formula, symmetry, functional, result
NH4AlBr4, I41/a, r²SCAN+rVV10 shifted to the HSE06 gap, direct absorption onset at α = 1 μm⁻¹ 5.40 eV; theoretical onset energy in excess of the band gap E_g 0.15 eV; direct absorption onset at α = 10 μm⁻¹ 6.19 eV; α_dir(589 nm) 0.00 per μm; limiting efficiency of a 0.5-micrometre-thick solar cell based on the direct absorption spectrum 0.0 %
HfTa2Se4S2, Pm, r²SCAN+rVV10, 5d-projected local density of states at the Fermi level per eV per hafnium atom 0.64; 5d-projected local density of states at the Fermi level per eV per tantalum atom 0.35; 4p-projected local density of states at the Fermi level per eV per selenium atom 0.047; 3p-projected local density of states at the Fermi level per eV per sulfur atom 0.089